DFT results

Calculations on Br3LiSn (Cmc21, No. 36) with DFT-LDA yield a volume per atom of 29.5 Å³/atom.
Calculations on AuInLu (P-62m, No. 189) with r2SCAN meta-GGA yield a volume per atom of 21.7 Å³/atom.
Calculations on ordered Ga0.25Al0.75As0.75Sb0.25 (P3m1, No. 156) with MACE-MPA-0 (machine-learned potential) yield a volume per atom of 24.9 Å³/atom.
Calculations on NiO4Ta (I41md, No. 109) with r2SCAN+rVV10 yield a volume per atom of 10.5 Å³/atom.
With WC, we obtain for ordered KI0.5Br1.5 (C2/m, No. 12) a volume per atom of 41.3 Å³/atom.
Calculations on BaIrGaO6 (P312) with DFT (PBEsol) yield a volume per atom of 14.6 Å³/atom.
Calculations on LiTl2TiCl6 (R-3) with r2SCAN meta-GGA yield a volume per atom of 24.4 Å³/atom.
With r2SCAN meta-GGA, we obtain for LaRu2Sb2 (Fmmm, No. 69) a volume per atom of 22.0 Å³/atom.